When a (110) slab of BaCrO$_4$ (space group I4$_1$/amd) (11.1 Å thick film) is calculated with HSE, the electron affinity is 3.9 eV.
We ran EV93 on a 2D sheet of PdSe$_6$I$_2$ (space group P$\bar{1}$) (thickness of 4 layers) and found that its electron affinity is 4.2 eV.
We ran HSE on a (100) slab of NaMg$_2$AlSe$_4$ (space group I$\bar{4}$2m) (6.3 Å thick film) and found that its electron affinity is 3.5 eV.
We ran LDA on a (010) slab of YMoN$_3$ (space group P2$_1$/m) (7.3 Å thick film) and found that its electron affinity is 3.1 eV.
When a (100) slab of Cs$_2$PtHgBr$_6$ (space group I4/mmm) (11.7 Å thick film) is calculated with GGA-PBEsol, the electron affinity is 4.6 eV.
We ran HSE on a (010) slab of ordered In$_{0.8}$Ga$_{0.2}$As$_{0.6}$Sb$_{0.4}$ (space group Cm) (6.6 Å thick film) and found that its electron affinity is 4.3 eV.
We ran MS2 on a (110) slab of rock-salt SrS (space group Fm$\bar{3}$m) (6.3 Å thick film) and found that its electron affinity is 2.1 eV.
We ran GGA-PBEsol on a (100) slab of ordered GeS$_{0.5}$Te$_{0.5}$ (space group P2$_1$/m) (17.3 Å thick film) and found that its electron affinity is 3.8 eV.
When a (100)-oriented slab of Al$_2$BP$_3$ (thickness: approx. 7 Å, indexing: ordered cell, substitution: Sb for outermost P) is calculated with r²SCAN, the electron affinity is 4.7 eV.
When a (100) slab of ordered AlP$_{0.4}$As$_{0.6}$ (space group C2) (17.7 Å thick film) is calculated with r²SCAN, the electron affinity is 4.5 eV.
When a (11$\bar{2}$0) slab of CsRbAuCl (space group R3m) (14.4 Å thick film) is calculated with sX-LDA, the electron affinity is 2.1 eV.
We ran r2SCAN+SOC on a (110) slab of α-ThCl$_4$ (9.1 Å thick film) and found that its electron affinity is 4.4 eV.
We ran GGA-PBEsol on a 2D sheet of Mg$_2$Al$_2$Se$_5$ (space group P$\bar{3}$m1) (thickness of 2 layers) and found that its electron affinity is 3.5 eV.
We ran HSE on a (11$\bar{2}$0) slab of CsCrSe$_2$ (space group R$\bar{3}$m) (7.7 Å thick film) and found that its electron affinity is 2.7 eV.
When a (100) slab of ordered In$_{0.6}$Al$_{0.4}$Sb (space group Imm2) (9.0 Å thick film) is calculated with r²SCAN, the electron affinity is 3.9 eV.
We ran r²SCAN on a (001) slab of Na$_5$InS$_4$ (space group P2$_1$/m) (15.6 Å thick film) and found that its electron affinity is 1.6 eV.
We ran mBEEF on the (001) surface of YGaF6 (space group Fm-3m) (16.2 Å film) and found that its electron affinity is 3.7 eV.
When a (110) slab of fluorite-type RaF$_2$ (4.5 Å thick film) is calculated with HSE, the electron affinity is 0.9 eV.
We ran optB88-vdW on a (001) slab of La$_2$CrO$_6$ (space group C2/c) (8.0 Å thick film) and found that its electron affinity is 2.9 eV.
When a (100) slab of Li$_2$RaSnSe$_4$ (space group I$\bar{4}$2m) (7.1 Å thick film) is calculated with r²SCAN, the electron affinity is 3.7 eV.
When the (010) surface of BaMnF4 (space group Cmc21) (22.6 Å film) is calculated with r²SCAN (remark: not the ground state), the electron affinity is 1.7 eV.
We ran mBEEF on a 2D sheet of ordered Hf$_{0.6}$Ti$_{0.4}$S$_{0.4}$Se$_{1.6}$ (space group C2/m) (thickness of 2 layers) and found that its electron affinity is 5.6 eV.
When the (110) surface of zinc-blende AlAs (space group F-43m) (8.0 Å film) is calculated with SCAN, the electron affinity is 4.2 eV. When AlAs (F-43m) is measured, the electron affinity is 3.5 eV (approximate value).
We ran PBEsol+D3 on a (100) slab of ordered AlP$_{0.4}$As$_{0.2}$Sb$_{0.4}$ (space group Imm2) (6.1 Å thick film) and found that its electron affinity is 4.9 eV.
When a (10$\bar{1}$1) slab of ilmenite-type NaMnCl$_3$ (10.8 Å thick film) is calculated with GGA-PBEsol, the electron affinity is 3.4 eV.
We ran LDA on a (10$\bar{1}$1) slab of Ca$_2$SF$_2$ (space group P$\bar{3}$m1) (9.0 Å thick film) and found that its electron affinity is 1.5 eV.
When the (110) surface of pyrite-type RuS2 (space group Pa-3) (7.9 Å film) is calculated with LDA, the electron affinity is 4.9 eV.
We ran HSEsol on the (110) surface of NiAlS2 (space group I-42d) (7.3 Å film) (remark: doubtful: this k-mesh is coarse for a metal) and found that its electron affinity is 4.1 eV.
When a (11$\bar{2}$0) slab of TlCdCrCl$_6$ (space group P312) (9.7 Å thick film) is calculated with r²SCAN, the electron affinity is 5.5 eV.
We ran HSE on the S$_{\mathrm{Se}}$ defect (3-fold site) in a sheet of As$_2$Se$_3$ (1/27 substitution) and found that its electron affinity is 4.5 eV.
We ran WC on the (100) surface of GaAl4PSb4 (space group Imm2) (4.3 Å film) and found that its electron affinity is 3.6 eV.
When a (001) slab of pyrite-type FeTe$_2$ (12.4 Å thick film) is calculated with GGA-PBEsol, the electron affinity is 4.6 eV.